We ran HSE06 on SrAgAl3Ga3 [P4mm] (-1.5% biaxial strain in the (100) plane, other dimensions held) and found that its calculated E_gap is 0.00 eV.
When CrFeH [Pmma] is calculated with PBEsol, the frequency of the lowest Γ-point optical mode (negative values denote imaginary frequencies) is 182.8 1/cm.
We ran v2-sregTM on CrFe5Cu2 [I4/mmm] (remark: doubtful) and found that its magnetization M is 0.81 μB per atom.
We ran HSE06 on Cu2GaAlS4 [I-4] and found that its calculated minimum direct energy gap is 2.632 eV and its reciprocal of the direction-averaged inverse hole effective mass is 0.648 m₀.
When orthorhombic ZnInGaO₄ (indium gallium zinc oxide) [Imma] is calculated with PBEsol, the enthalpy of formation is -1.71 eV/atom.
We ran r²SCAN+D3(BJ) on trigonal Nb₂W₂S₇Te [P3m1] and found that its enthalpy of formation is -0.97 eV/atom.
When triclinic W₂CoRh [P1] is calculated with PBEsol, the atomic volume is 13.7 Å³/atom.
We ran HSE06 on hexagonal Pt₂Zn₄InSi [P6̄m2] (with the lattice vectors of Pt₂Zn₄AlSi) and found that its calculated E_gap is 0.00 eV.